A neutral N vacancy (site 1 of 2) in β-Si3N4 (space group P63/m) (28-atom cell) was studied in PBE, where its mean outward shift of the defect site's first shell of neighbours equals -0.096 Å and its largest shift of a host atom equals 0.191 Å.